Within PET-OMat-S (machine-learned potential), In3AlN4 (Pm) ((100)-plane biaxial strain: -0.75%) is found to have an energy relative to the unstrained structure of 1.465 meV/atom and a mean in-plane stress (negative in compression) of -2.139 GPa.
InGa2As3 (Imm2) (+4.5% [001] uniaxial strain, lateral dimensions fixed) was studied in PBE, where its energy relative to the unstrained structure equals 13.78 meV/atom and its σ (uniaxial, tension positive) equals 3.758 GPa.
rock-salt strontium monotelluride (Fm-3m) (uniaxial strain ∥ [001]: +2.4%) was studied in rSCAN, where its energy relative to the unstrained structure equals 4.617 meV/atom and its σ (uniaxial, tension positive) equals 1.637 GPa.
GeSiO4 (C2) (-4.5% [001] uniaxial strain, lateral dimensions fixed) was studied in PBE+D3, where its energy relative to the unstrained structure equals 7.471 meV/atom and its σ (uniaxial, tension positive) equals -3.741 GPa.
Ge5Si (P-3m1) (-3% biaxial strain in the (0001) plane) was studied in GFN1-xTB (tight binding), where its energy relative to the unstrained structure equals 20.70 meV/atom and its mean in-plane stress (negative in compression) equals -4.856 GPa.
Within PBE, Ga6P5As (Pmm2) ((100)-plane biaxial strain: -0.8%) is found to have an energy relative to the unstrained structure of 1.644 meV/atom and a mean in-plane stress (negative in compression) of -1.400 GPa.
ZrO2 (P42/nmc) (-2.4% uniaxial strain along [001]) was studied in PBEsol, where its energy relative to the unstrained structure equals 6.809 meV/atom and its σ (uniaxial, tension positive) equals -8.086 GPa.
tungstia (Pm-3m) ((001)-plane biaxial strain: +0.75%) was studied in PET-OMat-S (machine-learned potential), where its energy relative to the unstrained structure equals 3.042 meV/atom and its mean in-plane stress (negative in compression) equals 4.454 GPa.
A sheet of BN (+0.75% biaxial strain in its plane) was studied in MS2, where its energy relative to the unstrained structure equals 3.130 meV/atom and its average in-plane stress σ2D (+ tensile, − compressive) equals 2.692 N/m.
HgZn3S3Te (Cm) (uniaxial strain ∥ [001]: +0.75%) was studied in LDA (remark: doubtful: it includes the strain energy of another functional's geometry), where its energy relative to the unstrained structure equals 0.834 meV/atom.
Within LDA, Ga3AlSb3As (Amm2) ((001)-plane biaxial strain: +1.2%) is found to have an energy relative to the unstrained structure of 2.167 meV/atom and a mean in-plane stress (negative in compression) of 1.050 GPa.
PbSnSeTe (R3m) ((0001)-plane biaxial strain: -3.6%) was studied in PET-OMat-S (machine-learned potential), where its energy relative to the unstrained structure equals 13.35 meV/atom and its mean in-plane stress (negative in compression) equals -1.811 GPa.